DFT results

crystal; system; theory; remark; ε(+2/0) − E_VBM (orthorhombic Hf₀.₅Zr₀.₅O₂) [eV]
V_O near the orthorhombic Hf₀.₅Zr₀.₅O₂(100)/amorphous SiO₂ interface; z = 3.0 Å into a-SiO₂ (z = 0 at interface 1), bonding neighbors: 2 Si; TASK; "one site in one model; the same calculation in HSE06 missed its lab check"; 1.89